Calculated properties

Formula & Symmetry & Case & Method & Remark & Result \\
\hline
NbPd$_{5}$Zn & P4/mmm, no. 123 & neutral Zn vacancy (VZn), 28-atom cell & DFT-r2SCAN & - & average DOS within approximately ±0.4 eV of the Fermi level 0.414 states/eV per atom \\
ordered MgSe$_{0.5}$Te$_{0.5}$ & P3m1, no. 156 & - & HISS & - & theoretical VBM–CBM gap 3.0 eV \\
Mn2CoS3O3 & Cm & - & rVV10 & - & net magnetic moment μ 0.6 μB/atom \\
TaWMo$_{2}$N$_{4}$ & P-3m1, no. 164 & Mn-on-Mo substitution (MnMo), 1 in 8 & DFT-HSE06 & - & ΔE$_{sub}$ 0.2 eV \\
Cs$_{4}$Mg$_{2}$SnSi & Amm2, no. 38 & - & DFT-PBEsol & - & electron effective mass m* 0.19 m₀ \\
SnFeLa$_{2}$O$_{6}$ & R$\bar{3}$ & - & r2SCAN+rVV10 & not the ground state & electron effective mass m* 1.80 m₀ \\
SnGeS3 & P21/c & sheet, 2 layers & r2SCAN+rVV10 & - & cleavage energy E$_{cl}$ 0.3 J m⁻² \\
Nb6FeAs2 & P-62m & - & DFT-PBEsol & - & average DOS within approximately ±0.2 eV of the Fermi level 0.753 states/eV per atom; shear modulus (VRH average) 86.59 GPa; VRH Young's modulus 227.7 GPa; stiffness matrix element C11 329.9 GPa; stiffness matrix element C12 155.7 GPa; stiffness matrix element C13 144.1 GPa \\
Hf$_{4}$RuRh$_{3}$ & I4/mmm, no. 139 & Ta-on-Hf substitution (TaHf), 1 in 16 & DFT (LDA) & doubtful: it includes the strain energy of another functional's geometry & ΔE$_{sub}$ 1.3 eV \\
Nb$_{3}$CrAl$_{2}$C$_{2}$ & P3m1, no. 156 & neutral Al vacancy (VAl) (12-fold site), 32-atom cell, from the pure elements & PET-MAD-S 1.6 (machine-learned potential) & - & formation energy E$_{f}$ 3.3 eV \\
ZrCoNiSn & F-43m & (110) surface, 8.8 Å film & DFT (LDA) & doubtful: it includes the strain energy of another functional's geometry & specific surface energy 1.7 J m⁻² \\
B$_{4}$P$_{3}$Sb & I-42m, no. 121 & - & PBEsol+D3(BJ) & - & harmonic average of the effective mass of holes over crystal directions 0.275 m₀ \\
ordered CdS$_{0.5}$Se$_{0.5}$ & Pmmn, no. 59 & (010) facet, 11.0 Å film & DFT-HSE06 & - & theoretical VBM–CBM gap 0.9 eV \\
NaCl & Immm, no. 71 & Te-on-Cl substitution (TeCl), under +0.75% of biaxial strain in the (110) plane, 1 in 16 & DFT-PBEsol & - & ΔE$_{sub}$ 4.1 eV \\
RaTe & Fm-3m, no. 225 & (110) facet, 12.6 Å film & PET-MAD-S 1.6 (machine-learned potential) & - & specific surface energy 0.5 J m⁻² \\
SrSnP$_{2}$O$_{8}$ & P-3, no. 147 & neutral H in an interstitial position (H$_{i}$), 36-atom cell, from the pure elements & DFT-r2SCAN & - & formation energy E$_{f}$ 1.4 eV \\
Ba$_{3}$CuIn & C2/m, no. 12 & (110) facet, 8.4 Å film & DFT-PBEsol & - & electron work function 2.2 eV \\
BaSrCdHg3 & R3m & - & PET-OMAD-S (machine-learned potential) & - & E$_{f}$ -0.4 eV atom⁻¹ \\
RuRhCoAl3 & P3m1 & Fe substituting for Al (next to 6 Al, 3 Co, 2 Rh and 3 Ru), 1 in 18 & DFT-PBEsol & - & ΔE$_{sub}$ 1.8 eV \\
ordered InAs$_{0.5}$Sb$_{0.5}$ & P1, no. 1 & neutral As vacancy (VAs) (site 2 of 2), 32-atom cell & DFT-HSE06 & doubtful & M$_{tot}$ per cell 0.250 μB; largest on-site spin moment 0.027 μB \\
Rb$_{4}$AlIn$_{2}$GaAs$_{4}$O$_{2}$ & P1, no. 1 & - & SevenNet-l3i5 (machine-learned potential) & - & volume 28 Å3/atom \\
La$_{2}$Ir$_{3}$AgGa$_{4}$ & P-4m2, no. 115 & neutral Ir vacancy (VIr) (5-fold site), 30-atom cell, from the pure elements & DFT-r2SCAN & - & formation energy E$_{f}$ 1.4 eV \\
Cs$_{2}$NaVI$_{6}$ & P-3m1, no. 164 & neutral I vacancy (Vac$_{I}$), 30-atom cell & DFT-r2SCAN & - & average outward relaxation of the first-neighbor shell around the defect 0.232 Å; maximum host-atom displacement 0.310 Å \\
BaMnIrAs2 & I-4m2 & (100) surface, 5.9 Å film & DFT-PBEsol & not the ground state & net magnetic moment μ 0.7 μB/atom \\